Calculated properties

[r2SCAN+rVV10] SrAgSeBr (space group R-3m): mn* parallel to the (001) plane = 0.29 m_0, c-axis electron effective mass = 0.52 m_0
[r2SCAN meta-GGA] Ag2CdGeS4 (space group I-42m): mn* parallel to the (001) plane = 0.17 m_0, c-axis electron effective mass = 0.20 m_0
[r2SCAN meta-GGA] BaSr4Co2N4 (space group P4/ncc): mn* parallel to the (001) plane = 1.8 m_0, c-axis electron effective mass = 1.7 m_0
[r2SCAN meta-GGA] CrPuO4(OH)2 (space group P-1): me* at 15° from c = 1.6 m_0, electron effective mass in a direction tilted 15 degrees from the a axis = 2.4 m_0, electron effective mass at 4° from the normal to the ac plane = 19 m_0
[r2SCAN+U] Ca4MgNi3Si8O24 (space group C2): electron effective mass along b = 31 m_0
[r2SCAN+U+rVV10] CsZnVCl6 (space group C2): electron effective mass along b = 15 m_0, CB effective mass me* at 18° from the a* direction = 26 m_0
[r2SCAN meta-GGA] PdTeO4 (space group P21/c): effective electron mass at 12° to the [10−1] direction = 0.46 m_0, effective electron mass at 11° to the [101] direction = 0.78 m_0, electron effective mass along b = 0.93 m_0
[r2SCAN+rVV10] K2TiSeS2 (space group Cmcm): c-axis electron effective mass = 0.35 m_0, electron effective mass along a = 7.8 m_0, electron effective mass along b = 17 m_0